Simulation summary

KBaFe3Co3 in Amm2; r²SCAN; density 4.66 g/cm³; energy above competing phases 738 meV/atom; cohesive energy 3.31 eV/atom; states at Fermi level 0.51 per eV per atom
orthorhombic In₁₅IrMo₈O₄₈ in Cmm2; r2SCANh; calculated band gap 0.94 eV
tetragonal NaBa₄SiS₄ in I4̄; r²SCAN; energy of formation -1.92 eV per atom
monoclinic Y₄GeS₄ in C2/m; r²SCAN; volume 25.3 Å³ per atom
GeSeS in Pmmn; HSE06; calculated least direct gap 1.39 eV; calculated band gap with spin-orbit coupling 1.03 eV
monoclinic FeAsO4 in P21/c; r²SCAN; net moment 0.00 μB per atom
monoclinic HfTe₄ in P2₁/m; r2SCAN+D4; exfoliation energy 12.7 meV/Å²
triclinic CsHf₄Ta₂N₉ in P1̄, (001) slab; r²SCAN; surface energy 0.26 J/m²
tetragonal NiPd₃Pt₂ in P4/mmm, (103) slab; r²SCAN; surface energy 1.66 J/m²
Ca3Fe2Te2O12 in I41/acd; r²SCAN; shear modulus 49 GPa; Young's modulus 125 GPa
monoclinic NdCuO₃ in C2/m; r²SCAN; bulk modulus 132 GPa
La4Pd3O8 in I4/mmm; r²SCAN; calculated band gap 0.00 eV
Sc6Ta2C7 in C2/m; r²SCAN; energy of formation -0.66 eV per atom
orthorhombic BeZn₂P₆ in Pna2₁; r²SCAN; volume 18.6 Å³ per atom
MgZr3N4 in Pm-3m; r²SCAN; bulk modulus 245 GPa
monoclinic Ag₁₁V₁₂O₃₆ in C2; r2SCAN+U (remark: the magnetic order is undecided); net moment 0.02 μB per atom